Calculations on H|Ge1Si1|H at −1% strain with 15×10¹² electrons per cm² with Quantum ESPRESSO (PBE, charged gate) yield a Stark shift of E_g of 62 meV.
With our DFT code (LDA, rigid bands), we obtain for Cl|Si2Ge1|H at +0.5% strain with 8×10¹² holes per cm² a Stark shift of E_g of -71 meV.
Calculations on CN|Si6|F at +1% strain with 18×10¹² electrons per cm² with our DFT code (LDA, charged gate) yield a Stark shift of E_g of -156 meV and a capacitive effective thickness of 1.80 nm.
With VASP (PBE, rigid bands), we obtain for Br|Ge1Si1|CN at −1% strain with 25×10¹² electrons per cm² a Stark shift of E_g of 64 meV, a gate voltage of 1.71 V and a capacitive effective thickness of 1.38 nm.
Calculations on Br|Si3|CH3 at −2.5% strain with 9×10¹² electrons per cm² with our DFT code (LDA, rigid bands) yield a Stark shift of E_g of 21 meV, a gate voltage of 0.624 V and a capacitive effective thickness of 1.48 nm.